Simulation summary

When gaseous Cu(dmae)2⁻ (singlet, rearranged, anion of: bis(2-dimethylaminoethoxo)copper) is calculated with ωB97X-D3(BJ), the ZPE is 7.808 eV.